Compound; Space group; Case; Theory; Lowest of the three local vibrational mode energies of Ar (host atoms fixed) [meV]; ħω_2 of Ar in the frozen host (ω_1 ≤ ω_2 ≤ ω_3) [meV]; Highest of the three localised-mode energies of argon (frozen host) [meV]
TiN; Fm-3m; Ar bound to the N vacancy, 6 Ti and 12 N around the argon atom; DFT (r2SCAN); 33; 33; 33